Simulation summary

Q: What does r²SCAN+rVV10 give for an O atom (in C2H3O2; bonded to C, and to Hf of the surface; one of 2 alike) of reacted acetic acid (split into C2H3O2 (on Hf) and H (on O)) on a-HfO2 (6.7 F/nm²) (areal coverage of 0.84 per square nanometer) (remark: one small patch, and a learned potential made the glass; the surface is metastable, as it has a lower form; other products may be lower)?
A: The O-C bond distance is 1.27 Å, the adsorbate–surface O–Hf bond length is 2.19 Å and the Δz above the uppermost heavy atom of the adsorbate-free surface is -1.3 Å.

Task: estimate the r²SCAN+rVV10 result for an O atom (in C7H5CoO2; bonded to C; accepting an H bond from O) of reacted CoCp(CO)2 (inserted into a surface Si-O bond) on dehydrated amorphous SiO2 surface exposing strained silicon atoms and bearing 1.4 free OH groups per square nanometer (areal coverage of 0.69 per square nanometer) (remark: one small patch, and a learned potential made the glass; the surface is metastable, as it has a lower form; other products may be lower).
Answer: O-C bond distance 1.15 Å, H···A distance as acceptor A in O–H···A 2.17 Å and Δz above the uppermost heavy atom of the adsorbate-free surface 0.6 Å

Task: estimate the r²SCAN+rVV10 result for an O atom (in C5HF6O2; bonded to C, and to Ga of the surface) of reacted hexafluoroacetylacetone (enol) (split into C5HF6O2 (on Ga and O) and H (on O)) on adsorbate-free β-Ga2O3(010) (areal coverage of 0.73 per square nanometer) (remark: the surface is metastable, as it has a lower form; other products may be lower).
Answer: O-C bond distance 1.35 Å, adsorbate–surface O–Ga bond length 1.83 Å and Δz above the uppermost heavy atom of the adsorbate-free surface 1.3 Å

Task: estimate the r²SCAN+rVV10 result for an O atom (bonded to C and Al, and to 2 Mo of the surface) of intact adsorbed AlMe2(OiPr) on bare Mo(110) (coverage 0.89 per nm²) (remark: at best metastable, as a reacted form is lower).
Answer: O-C bond distance 1.46 Å, O-Al bond distance 1.89 Å, minimum adsorbate–substrate bond length d(O–Mo) 2.22 Å, longest adsorbate–surface O–Mo bond 2.40 Å and Δz above the uppermost heavy atom of the adsorbate-free surface 1.9 Å

Q: What does r2SCAN give for C on Al's site next to interstitial O in alpha-Al2O3 in R-3c (charge -1, C1 symmetry)?
A: The length of the shortest O–C bond at the defect center is 1.160 Å and the total spin magnetic moment is 0 μ_B.

Q: What does r²SCAN+rVV10 give for an O atom (in C3H7O; bonded to C, and to Al of the surface) of reacted iPrOH (split into C3H7O (on Al) and H (on N)) on bare AlN(10-10) (coverage 1.08 per nm²) (remark: other products may be lower)?
A: The O-C bond distance is 1.40 Å, the adsorbate–surface O–Al bond length is 1.72 Å and the Δz above the uppermost heavy atom of the adsorbate-free surface is 1.8 Å.

Q: What does PBEsol at r²SCAN's lattice give for a nitrogen–oxygen defect pair (N_{C}–O_{i}) in 4H-carborundum in P63mc (polytype 4H, total charge Q = +1, local symmetry Cs)?
A: The oxygen–carbon bond distance in the defect center is 1.416 Å and the average distance between the defect N atom and 3 neighboring Si atoms is 1.845 Å.

Task: estimate the r²SCAN+rVV10 result for an O atom (bonded to C and Si, and to Si of the surface) of intact adsorbed Si(OEt)4 on clean (100) surface of silicon with p(2×2) ordering of buckled dimers (areal coverage of 0.85 per square nanometer) (remark: at best metastable, as a reacted form is lower).
Answer: O-C bond distance 1.50 Å, O-Si bond distance 1.72 Å, adsorbate–surface O–Si bond length 1.87 Å and Δz above the uppermost heavy atom of the adsorbate-free surface 1.3 Å

Task: estimate the r²SCAN+rVV10 result for an O atom (bonded to C and As; one of 3 alike) of gaseous triethoxyarsine (As(OEt)3) (free molecule).
Answer: O-C bond distance 1.43 Å and O-As bond distance 1.78 Å

Q: What does r²SCAN+rVV10 give for an O atom (in C7H7O; bonded to C, and to Si of the surface) of reacted benzaldehyde (turned into C7H7O (with H from the slab, on Si)) on Si0.5Ge0.5(100)-(2×1), with one H on each dimer atom (coverage 0.82 per nm²) (remark: one random arrangement of the alloy; other products may be lower)?
A: The O-C bond distance is 1.42 Å, the adsorbate–surface O–Si bond length is 1.65 Å and the Δz above the uppermost heavy atom of the adsorbate-free surface is 1.5 Å.

Task: estimate the r²SCAN+rVV10 result for an O atom (bonded to C and Sn; one of 4 alike) of gaseous tetramethoxotin (Sn(OMe)4) (free molecule).
Answer: O-C bond distance 1.43 Å and O-Sn bond distance 1.95 Å

Q: What does r²SCAN+rVV10 give for an O atom (in C10H14InO4; bonded to C and In; accepting an H bond from O; one of 4 alike) of the adsorbed product of the step O-H* + In(acac)3 → O-In(acac)2* + Hacac on amorphous InGaZnO4 with 6.9 OH per nm² (coverage 0.86 per nm²) (remark: one small patch, and a learned potential made the glass; the surface is metastable, as it has a lower form; the product may have lower forms)?
A: The O-C bond distance is 1.28 Å, the O-In bond distance is 2.19 Å, the H···A distance as acceptor A in O–H···A is 1.85 Å and the Δz above the uppermost heavy atom of the adsorbate-free surface is -0.1 Å.